Calculated properties

In3GaPAs3 (No. 160) | LDA | E_f: -0.20 eV atom⁻¹
Cu2Ga2Se3Te (No. 5) | LDA (remark: doubtful: it includes the strain energy of another functional's geometry) | E_f: -0.37 eV atom⁻¹
Nb2MoAu2 (I4/mmm) | HSE06 | E_f: -0.19 eV atom⁻¹
In2GaAsBi2 (No. 44) | r2SCAN | E_f: -0.13 eV atom⁻¹
Nb3Ru4Cu (I4/mmm) | r²SCAN+SOC | E_f: -0.28 eV atom⁻¹
LaLiBi2 (No. 129) | vdW-DF-cx (remark: doubtful: it includes the strain energy of another functional's geometry) | E_f: -0.79 eV atom⁻¹
LaRh2B2P (I4/mmm) | HSE06 | E_f: -0.79 eV atom⁻¹
MgZn3S3Se (No. 160) | SOGGA | E_f: -0.85 eV atom⁻¹
Ta2MoNi (No. 123) | optB88-vdW (remark: doubtful: it includes the strain energy of another functional's geometry) | E_f: -0.16 eV atom⁻¹
SrLaPd2Sb2 (P-3m1) | vdW-DF | E_f: -1.03 eV atom⁻¹
Pd3PtS4 (No. 69) | r2SCAN | E_f: -0.49 eV atom⁻¹
YPd3Ga4 (P4/mmm) | r2SCAN | E_f: -0.64 eV atom⁻¹
Ga5AsSb4 (R3m) | r2SCAN | E_f: -0.26 eV atom⁻¹
BaLaIr2Ge2 (No. 99) | r2SCAN | E_f: -0.73 eV atom⁻¹
Ti2TaNbGe4As4 (No. 107) | PET-MAD-S 1.6 (machine-learned potential) | E_f: -0.53 eV atom⁻¹
In6Sb3Te2Se (No. 12) | PBEsol | E_f: -0.19 eV atom⁻¹
HgBe2S2Se (No. 160) | HSE06 | E_f: -0.66 eV atom⁻¹
SrCu3S3O (No. 6) | MACE-MPA-0 (machine-learned potential) | E_f: -0.69 eV atom⁻¹
V2MoCo9 (No. 164) | PBEsol | E_f: -0.16 eV atom⁻¹
Nb4CN2 (I-4m2) | PET-MAD-S 1.6 (machine-learned potential) | E_f: -0.98 eV atom⁻¹
Ti3Si (No. 63) | PBEsol | E_f: -0.52 eV atom⁻¹
WPtAl2 (No. 123) | PBEsol | E_f: -0.42 eV atom⁻¹
LaScNi2 (No. 38) | r2SCAN | E_f: -0.31 eV atom⁻¹
K2CrO2 (No. 164) | r²SCAN+rVV10 | E_f: -1.28 eV atom⁻¹
ScTlGeCl6 (No. 149) | LDA | E_f: -1.61 eV atom⁻¹
In4GaPAs4 (No. 44) | r²SCAN+SOC | E_f: -0.39 eV atom⁻¹
CsK2OI (No. 123) | r2SCAN | E_f: -1.42 eV atom⁻¹
MgBeSe2 (No. 122) | PET-MAD-S 1.6+D3(BJ) (machine-learned potential) | E_f: -1.16 eV atom⁻¹
MgNiP (P-6m2) | HSE06 | E_f: -0.59 eV atom⁻¹
Mg2GeSiN4 (No. 82) | LDA (remark: doubtful: it includes the strain energy of another functional's geometry) | E_f: -1.14 eV atom⁻¹
AuCu5Sn2 (No. 38) | MACE-MPA-0 (machine-learned potential) | E_f: 0.00 eV atom⁻¹
PdAuIn4 (P4/mmm) | PBEsol | E_f: -0.33 eV atom⁻¹